Computed values

[rev-vdW-DF2] reaction C2H5* + O* → CH3CH* + OH* on the Rh(100) surface: C-H distance in the transition state (breaking bond) = 1.37 Å, H-O distance in the transition state (forming bond) = 1.24 Å, magnitude of the transition state's imaginary frequency (rigid slab) = 1463 cm-1, net Bader charge on the adsorbate in the transition state = -0.70 e, zero-point correction to the forward barrier = -0.13 eV